DFT results

Crystal; System; Theory; Remark; Shortest bond from adsorbate Co to surface Ti [Å]
CoCp2 adsorbed on bare TiN(111), ending in Ti; 1.08 intact molecules per nm²; vdW-DF2; partly dissociated, with a bond stretched by over 18%; 2.33